{"formula": "Ti4Sb2O11", "sg": "C2/c, No. 15", "xc": "HSE06", "least vertical distance from the electrons' band to the next, near its edge, in HSE06, up to 5 eV [eV]": 0.00}